Computed values

According to HSE, electrons in SrSm2Al2O7 (I4/mmm) has a Seebeck coefficient S at T = 600 K and doping concentration 1e+18 cm⁻³ of -515 uV/K, a Seebeck coefficient S at T = 600 K and doping concentration 1e+19 cm⁻³ of -319 uV/K, a Seebeck coefficient S at T = 600 K and doping concentration 1e+20 cm⁻³ of -141 uV/K and a Seebeck coefficient S at T = 600 K and doping concentration 1e+21 cm⁻³ of -37 uV/K.